First-principles data

HgZnS2 (space group P3m1), +3% uniaxial strain along [11-20], other dimensions held / GGA-PBEsol / minimum optical phonon frequency ω_min at the Γ point (imaginary modes negative): 40.89 cm^-1
beta-Si2W / GGA-PBEsol / minimum optical phonon frequency ω_min at the Γ point (imaginary modes negative): 154.9 cm^-1
Ga2ScTi (space group Pmm2) / PET-OMAD-S (machine-learned potential) / minimum optical phonon frequency ω_min at the Γ point (imaginary modes negative): -42.82 cm^-1
zinc-blende CdTe, (001) plane strained biaxially by -1% / GGA-PBEsol / minimum optical phonon frequency ω_min at the Γ point (imaginary modes negative): 142.7 cm^-1
TiAl3-type Ga3Nb, pressure: 10 GPa / MACE-MPA-0 (machine-learned potential) / minimum optical phonon frequency ω_min at the Γ point (imaginary modes negative): 107.6 cm^-1
C4Si3Ta (space group P3m1) / PET-OMat-S (machine-learned potential) / minimum optical phonon frequency ω_min at the Γ point (imaginary modes negative): 88.76 cm^-1
CdHgTe2 (space group P3m1), -2% strain applied along the [11-20] axis / GGA-PBEsol / minimum optical phonon frequency ω_min at the Γ point (imaginary modes negative): 22.32 cm^-1
Cu2O6SiSn (space group R3) / MACE-MPA-0 (machine-learned potential) / minimum optical phonon frequency ω_min at the Γ point (imaginary modes negative): 66.64 cm^-1
2H-S2Sn (space group P-3m1), (0001) plane strained biaxially by +3% / PET-OMAD-S+D3(BJ) (machine-learned potential) / minimum optical phonon frequency ω_min at the Γ point (imaginary modes negative): 200.5 cm^-1
AlInN3Sc (space group Imm2) / GGA-PBEsol / minimum optical phonon frequency ω_min at the Γ point (imaginary modes negative): -98.56 cm^-1
CdPbSSe (space group Pmm2) / DFT-LDA / minimum optical phonon frequency ω_min at the Γ point (imaginary modes negative): 26.15 cm^-1
rutile GeO2 (space group P42/mnm), -1.6% strain applied along the [100] axis / rigid-ion Morse (force field) / minimum optical phonon frequency ω_min at the Γ point (imaginary modes negative): 217.4 cm^-1
GaO3Y (space group R-3c), in the YAlO3 lattice / GGA-PBE / minimum optical phonon frequency ω_min at the Γ point (imaginary modes negative): -90.76 cm^-1 / average high-frequency dielectric constant: 4.501 / zero-frequency electronic refractive index (directional average): 2.122 / birefringence Δn (n_e − n_o): -0.075
HfSnO4 (space group P-4m2) / GGA-PBE / minimum optical phonon frequency ω_min at the Γ point (imaginary modes negative): 40.97 cm^-1 / average high-frequency dielectric constant: 5.259 / zero-frequency electronic refractive index (directional average): 2.293
AsBaLi (space group P-6m2), (0001) plane strained biaxially by -1.2% / GGA-PBEsol / minimum optical phonon frequency ω_min at the Γ point (imaginary modes negative): 81.24 cm^-1
MoS2, sheet / GGA-PBE / minimum optical phonon frequency ω_min at the Γ point (imaginary modes negative): 275.2 cm^-1
LiAgCl2 (space group Pmn21) / SevenNet-0 (machine-learned potential) / minimum optical phonon frequency ω_min at the Γ point (imaginary modes negative): 24.19 cm^-1
Al4As3P (space group Amm2), sheared by +3.6% between the [001] and [010] axes / GGA-PBEsol / minimum optical phonon frequency ω_min at the Γ point (imaginary modes negative): 70.46 cm^-1
AlLa2MnO6 (space group P4/mmm) / CHGNet 0.3.0 (machine-learned potential) / minimum optical phonon frequency ω_min at the Γ point (imaginary modes negative): -90.20 cm^-1
Al7CuNb2Ta (space group Cm) / PET-OMAD-S (machine-learned potential) / minimum optical phonon frequency ω_min at the Γ point (imaginary modes negative): 104.5 cm^-1
AlB2-type B2Zr (space group P6/mmm) / GGA-PBEsol / minimum optical phonon frequency ω_min at the Γ point (imaginary modes negative): 463.1 cm^-1
GeHfO4 (space group I-4m2) / GGA-PBEsol / minimum optical phonon frequency ω_min at the Γ point (imaginary modes negative): 141.6 cm^-1
GeSiSn2 (space group P3m1) / GFN1-xTB (tight binding) / minimum optical phonon frequency ω_min at the Γ point (imaginary modes negative): 25.65 cm^-1
Co3Fe3Ni4 (space group P4mm) / MACE-MPA-0 (machine-learned potential) / minimum optical phonon frequency ω_min at the Γ point (imaginary modes negative): 65.62 cm^-1
C6Si5Sn (space group Pm) / GFN1-xTB (tight binding) / minimum optical phonon frequency ω_min at the Γ point (imaginary modes negative): 122.4 cm^-1
AsB3PSb (space group P3m1) / DFT-LDA / minimum optical phonon frequency ω_min at the Γ point (imaginary modes negative): 104.9 cm^-1
Pb2NbSnO6 (space group Pmm2) / MACE-MPA-0 (machine-learned potential) / minimum optical phonon frequency ω_min at the Γ point (imaginary modes negative): -78.86 cm^-1
GeSi2 (space group I-4m2) / Tersoff (force field) / minimum optical phonon frequency ω_min at the Γ point (imaginary modes negative): 149.9 cm^-1
dhcp Al (space group P63/mmc), +3% biaxial strain in the (0001) plane, other dimensions held / PET-OMat-S (machine-learned potential) / minimum optical phonon frequency ω_min at the Γ point (imaginary modes negative): 89.60 cm^-1
Ge3N8Si3 (space group R3) / GGA-PBE / minimum optical phonon frequency ω_min at the Γ point (imaginary modes negative): 172.1 cm^-1
BeSiZr (space group P63/mmc), (10-10) plane strained biaxially by +1.5% / CHGNet 0.3.0 (machine-learned potential) / minimum optical phonon frequency ω_min at the Γ point (imaginary modes negative): 74.59 cm^-1
O8PbSiTi2 (space group P3m1) / SevenNet-0 (machine-learned potential) / minimum optical phonon frequency ω_min at the Γ point (imaginary modes negative): -125.1 cm^-1